{"compound": "Au8Zn2Sn", "space_group": "C2/m", "method": "DFT-PBEsol", "ΔH_f [eV atom⁻¹]": -0.12}